First-principles data

Formula, Space group, Method, Excess of the least direct gap over the band gap by DD-r2SCANH [eV]
mercury cadmium fluoride HgCd2F6, Immm, DD-r2SCANH with spin-orbit coupling, 0.02
K2SrBr4, I-42d, DD-r2SCANH with spin-orbit coupling, 0.00